Simulation summary

1. In1 Mg2 Sn2 (Cmmm): r2SCAN meta-GGA N_5s(E$_F$) of In in states/(eV·In atom) 0.092, N_5p(E$_F$) of In in states/(eV·In atom) 0.48, N_5s(E$_F$) of Sn in states/(eV·Sn atom) 0.064, N_5p(E$_F$) of Sn in states/(eV·Sn atom) 0.47
2. La5 Rh4 Si10 (P4/mbm): r2SCAN meta-GGA N_5d(E$_F$) of La in states/(eV·La atom) 0.53, N_4f(E$_F$) of La in states/(eV·La atom) 0.080, N_4d(E$_F$) of Rh in states/(eV·Rh atom) 0.44, N_3p(E$_F$) of Si in states/(eV·Si atom) 0.34
3. CaRh6SiSb3 (P-6m2): r2SCAN meta-GGA N_3d(E$_F$) of Ca in states/(eV·Ca atom) 0.16, N_4d(E$_F$) of Rh in states/(eV·Rh atom) 0.46, N_3p(E$_F$) of Si in states/(eV·Si atom) 0.14, N_5s(E$_F$) of Sb in states/(eV·Sb atom) 0.030, N_5p(E$_F$) of Sb in states/(eV·Sb atom) 0.25
4. Al1 C1 In1 Sc2 (P4/mmm): r2SCAN meta-GGA N_3d(E$_F$) of Sc in states/(eV·Sc atom) 0.19, N_5s(E$_F$) of In in states/(eV·In atom) 0.001, N_5p(E$_F$) of In in states/(eV·In atom) 0.11, N_3p(E$_F$) of Al in states/(eV·Al atom) 0.041, N_2p(E$_F$) of C in states/(eV·C atom) 0.039